Co1 Fe1 Ga1 Zr1 [F-43m, cubic] by DFT (LDA) → electronic density of states near the Fermi level (within about 0.2 eV) 0.246 states/eV per atom, average v_F 2.525 10⁵ m/s
In1 Pa1 Ru2 [Fm-3m, cubic], (001) biaxial strain, ε_∥ = +1.6%, ε_⊥ = 0 by DFT-PBEsol (remark: doubtful: the average over energy may be far from the value at the Fermi level itself, and can even change the other way) → electronic density of states near the Fermi level (within about 0.2 eV) 1.025 states/eV per atom, average v_F 1.352 10⁵ m/s
Mn3AlB4 [Pmmm] by DFT-PBEsol → electronic density of states near the Fermi level (within about 0.2 eV) 0.441 states/eV per atom, near-E_F spin polarization 17.65 %, largest on-site spin moment 1.620 μ_B, E_MCA (positive: easy axis, negative: easy plane) 0.018 meV atom⁻¹, magneto-crystalline anisotropy energy (MAE) per volume (positive values favour an easy axis) 0.353 MJ/m³, orbital magnetic moment of the most magnetic element -0.005 μ_B
Mg2 Rh2 Sn1 [P-3m1, trigonal] by rev-vdW-DF2 → electronic density of states near the Fermi level (within about 0.2 eV) 0.461 states/eV per atom
L12 TiAl3 [Pm-3m, cubic] by optB88-vdW → electronic density of states near the Fermi level (within about 0.2 eV) 0.613 states/eV per atom, average v_F 4.899 10⁵ m/s, polycrystalline shear modulus in the Voigt-Reuss-Hill approximation 62.63 GPa, isotropic Young's modulus in the Voigt–Reuss–Hill (VRH) scheme 154.8 GPa, C11 174.5 GPa, C12 59.33 GPa [measured: TiAl3 (DO_22, I4/mmm): Young's modulus 216 GPa (298 K); TiAl3 (tI8, I4/mmm): shear modulus 93 GPa (polycrystal, average of single-crystal constants)]
Ag7 Co1 [Fm-3m, cubic], constrained to the CoPd7 lattice by DFT-PBEsol → electronic density of states near the Fermi level (within about 0.2 eV) 0.696 states/eV per atom, near-E_F spin polarization -60.83 %, polycrystalline shear modulus in the Voigt-Reuss-Hill approximation 61.91 GPa, isotropic Young's modulus in the Voigt–Reuss–Hill (VRH) scheme 170.3 GPa, C11 269.3 GPa, C12 206.8 GPa
Cr1 N4 Nb1 Zr2 [C2/m, monoclinic] by BLYP → electronic density of states near the Fermi level (within about 0.2 eV) 0.440 states/eV per atom, near-E_F spin polarization 16.04 %, largest on-site spin moment 2.269 μ_B
Ba2 In1 P1 Sb1 [P21/m, monoclinic], external pressure of 2 GPa by PBEsol+D3(BJ) → electronic density of states near the Fermi level (within about 0.2 eV) 0.480 states/eV per atom
As1 Au1 C2 Hf4 [P-6m2, hexagonal] by DFT (r2SCAN) → electronic density of states near the Fermi level (within about 0.2 eV) 0.420 states/eV per atom
Cu1 Ga2 Mn1 Rh2 Ti2 [P-4m2, tetragonal] by HSE12+SOC → electronic density of states near the Fermi level (within about 0.2 eV) 0.221 states/eV per atom
ScRhGaAl4 [P4/mmm] by hybrid DFT (HSE06) → electronic density of states near the Fermi level (within about 0.2 eV) 0.224 states/eV per atom, polycrystalline shear modulus in the Voigt-Reuss-Hill approximation 66.96 GPa, isotropic Young's modulus in the Voigt–Reuss–Hill (VRH) scheme 166.5 GPa, C11 219.3 GPa, C12 40.13 GPa, C13 62.20 GPa
KNdO2 [R-3m] by PBEsol+SOC → electronic density of states near the Fermi level (within about 0.2 eV) 1.149 states/eV per atom, largest on-site spin moment 2.804 μ_B, largest absolute orbital contribution to an atom's magnetic moment 1.957 μ_B
Co1 Ni3 Se4 [P-43m, cubic] by PBEsol+SOC → electronic density of states near the Fermi level (within about 0.2 eV) 0.768 states/eV per atom, largest on-site spin moment 1.010 μ_B, largest absolute orbital contribution to an atom's magnetic moment 0.037 μ_B
Ca3Ga4Si2 [C2/m], -2% uniaxial strain along [100] by DFT (LDA) → electronic density of states near the Fermi level (within about 0.2 eV) 0.302 states/eV per atom
As1 Co1 La1 [I41md, tetragonal] by OFR2 → electronic density of states near the Fermi level (within about 0.2 eV) 1.011 states/eV per atom
Cu2 La3 Li4 [C2/m, monoclinic] by hybrid DFT (HSE06) → electronic density of states near the Fermi level (within about 0.2 eV) 0.603 states/eV per atom